Simulation summary

formula & symmetry & case & method & result \\
\hline
Cu2BeSnTe4 & I-4 & temperature: 300, mass of: Te, mass: 32.1 & Boltzmann equation in r²SCAN+rVV10, with Te's mass set to 32.1 & wave-like tunneling fraction of the lattice thermal conductivity at room temperature from the Boltzmann transport equation in r2SCAN with the mass of one element altered 0.94 %; 4-phonon to total scattering rate ratio τ_4ph⁻¹/τ_tot⁻¹ for heat-carrying modes with one element's mass rescaled (phonon BTE, r2SCAN, 300 K) 12.1 %; mean free path Λ_50 at which the normalized cumulative κ_lat reaches 0.5 (r²SCAN BTE, one element's mass modified, T = 300 K) 293.7 nm; κ_ph,a (300 K, r2SCAN BTE, modified mass for one atomic species) 9.75 W m-1 K-1; b-axis lattice thermal conductivity at room temperature (BTE, r2SCAN) with the atomic mass of one element changed 9.75 W m-1 K-1; c-axis lattice thermal conductivity at room temperature from the Boltzmann transport equation in r2SCAN with the atomic mass of one element altered 9.04 W m-1 K-1 \\
Ge2TeSe & Pm & - & HSEsol & low-frequency dielectric constant 51.8 \\